Simulation summary

wurtzite AlN (space group P63mc), As on Al's site, charge -3, spin 1/2, about C1 symmetry, nucleus: N with 3 Al at 1.79 to 1.81 Å, 2.57 Å from the atom with the most spin by r²SCAN on HSE06 geometries (remark: this charge is never the stable one; in a test radical the isotropic part was over 25% off the all-electron value) => ¹⁴N Fermi contact hyperfine constant 45.9 MHz, nitrogen-14 anisotropic hyperfine parameter (A∥ − a)/2 8.80 MHz